| Formula | Space group | Functional | Remark | Result |
|---|---|---|---|---|
| Zr3VC4 | Cmmm | PET-OMAD-S (machine-learned potential) | - | lowest zone-center optical phonon frequency (negative if imaginary) 139.6 cm-1 |
| BSF | P2_1/m, No. 11 | r²SCAN+D3(BJ) | without LO-TO splitting | highest optical phonon frequency at Γ 1269 cm-1 |